DFT results

MgSnN2 (space group Pna21) by AFQMC on cohesion (against r2SCAN) => ΔE_coh (AFQMC − DFT) 0.06 eV/atom